Simulation summary

| formula | case | functional | d(B–O) for the bond to the leaving group [Å] | imaginary frequency magnitude [cm^-1] |
|---|---|---|---|---|
| second transition state in the aqueous cleavage of the B-O bond of B(OH)2-OSi(OH)3 (a cluster model of borosilicate glass) by H3PO4 | 4 further explicit waters, etchant at 1 mol/L, associative path; at this point: H transfer | B3LYP-D4/C-PCM | 1.548 | 552 |